First-principles data

We ran HSE06-D3(BJ)//r²SCAN+rVV10 on the etch step (*Ge)2(*GeCl)SiCl + Cl(g) → (*Ge)2SiCl2 + *GeCl• (Cl• breaking the Si-Ge dimer bond, from the Si side) on Si0.5Ge0.5(100)-(2×1) with one Cl per dimer atom (initial first coordination shell of one Si: Cl at 2.04 Å and Ge at 2.38, 2.39, 2.46 Å, in-plane cell area 1.22 nm²) (remark: this method missed its lab check on barriers; its electronic state is in doubt; one random arrangement of the alloy; semilocal DFT tends to lower or remove radicals' barriers) and found that its activation barrier relative to the initial state is -0.02 eV and its activation energy of the reverse reaction is 0.46 eV.